Task: estimate the MACE-MPA-0 (machine-learned potential) result for AgCuNiSn2 (space group P3m1, #156).
Answer: lowest optical phonon frequency at Γ (imaginary shown as negative) 74.84 cm^-1

Task: estimate the LDA result for Ag13In3 (space group Amm2).
Answer: theoretical E_g 0.00 eV

Task: estimate the PET-OMAD-S (machine-learned potential) result for In7AlSb8 (space group Pmm2).
Answer: V/N 26.2 Å³/atom

Q: What does HSE06 give for AgFe2SbTe4 (space group Aem2, #39)?
A: The largest local spin magnetic moment μ_spin is 3.343 μ_B.

Q: What does PBEsol give for ordered In0.6Al0.4P (space group R3m, #160)?
A: The V/N is 23.3 Å³/atom.

Q: What does PET-MAD-S 1.6 (machine-learned potential) give for Hg5S4SeTeZn (space group Pm, #6)?
A: The bulk modulus B is 52 GPa.

Q: What does PBEsol give for CuCd2AlTe4 (space group I-42m)?
A: The ΔE_f is -0.32 eV/atom.

Task: estimate the r2SCAN+D3(BJ) result for F2O (space group Pnma, #62) (under 2 GPa) (remark: doubtful).
Answer: lattice constant a 9.335 angstrom, b-axis lattice constant 2.939 angstrom, unit-cell edge length c 5.084 angstrom, D_calc 2.571 g/cm³, mean distance to the closest neighbouring atom 1.415 angstrom and minimum distance from O to its nearest neighbors 1.414 angstrom

Task: estimate the TM result for Al2CoSi2 (space group C2/m, #12).
Answer: average DOS within approximately ±0.2 eV of the Fermi level 0.292 states/eV per atom

Task: estimate the PET-OMAD-S (machine-learned potential) result for GaNi5P (space group P4/mmm, #123) (biaxially strained by +1% in the (100) plane).
Answer: strain-induced change in total energy 1.846 meV per atom and average in-plane normal stress (+ tensile, − compressive) 2.594 GPa

Task: estimate the AM05 result for CoRhPt4 (space group Cmmm) (remark: doubtful: it includes the strain energy of another functional's geometry).
Answer: ΔE_f -0.04 eV/atom

Q: What does r²SCAN give for Al2B2NiV2 (space group Cmmm, #65) (biaxially strained by -3% in the (001) plane)?
A: The lattice constant a is 2.869 angstrom, the b-axis lattice constant is 16.16 angstrom, the unit-cell edge length c is 3.088 angstrom, the D_calc is 5.479 g/cm³, the mean distance to the closest neighbouring atom is 2.120 angstrom and the minimum distance from V to its nearest neighbors is 2.212 angstrom.

Task: estimate the PET-OMat-S (machine-learned potential) result for CrTa7 (space group C2/m, #12).
Answer: lowest optical phonon frequency at Γ (imaginary shown as negative) 87.38 cm^-1

Q: What does HSE06 give for Sr2CN2H2 (space group P-3m1, #164)?
A: The ΔE_f is -0.77 eV/atom.

Q: What does MACE-MPA-0 (machine-learned potential) give for Zr2V2B3 (space group C2/m) (+2% biaxial strain in the (010) plane)?
A: The strain-induced change in total energy is 8.640 meV per atom and the average in-plane normal stress (+ tensile, − compressive) is 4.919 GPa.

Q: What does r²SCAN give for Ge2NbSi4V2 (space group Fmm2, #42)?
A: The V/N is 13.9 Å³/atom.

Q: What does HSE06 give for Ge2V (space group P6222, #180)?
A: The average DOS within approximately ±0.2 eV of the Fermi level is 0.434 states/eV per atom and the relative energy E_rel vs. the MoSi2-type polymorph is -51.52 meV per atom.

Q: What does WC give for IrMnNiV (space group Pmmm, #47) (remark: doubtful)?
A: The net magnetization is 0.33 Bohr magnetons per atom.

Task: estimate the PBEsol result for Ag2GeSTe2 (space group Cmc21).
Answer: optical reflectivity at a wavelength of 589 nm 29.98 %, index of refraction n for 589 nm light 2.906, imaginary part of the refractive index at 589 nm 1.159, index of refraction n for 193 nm light 1.534 and imaginary part of the refractive index at 193 nm 1.944

Q: What does PET-OMat-S (machine-learned potential) give for Mn3GeTe4 (space group I-42m) (remark: not the ground state)?
A: The V/N is 32.9 Å³/atom.

Task: estimate the rev-vdW-DF2 result for Br2IOSb (space group C2/m, #12).
Answer: average DOS within approximately ±0.2 eV of the Fermi level 0.359 states/eV per atom

Task: estimate the r²SCAN result for CsCdIrCl6 (space group P312) (remark: without LO-TO splitting).
Answer: highest optical phonon frequency at Γ 322 cm^-1

Q: What does PBEsol give for CrOF2 (space group P4/mmm) (remark: not the ground state)?
A: The transverse sound velocity v_t of the polycrystalline aggregate is 4.783 km s⁻¹ and the Debye temperature Θ_D from the average sound velocity is 678.7 K.

Task: estimate the PET-OMat-S (machine-learned potential) result for CoFe3Pt4 (space group I4/mmm, #139) (remark: not the ground state).
Answer: Debye temperature Θ_D from the average sound velocity 337.8 K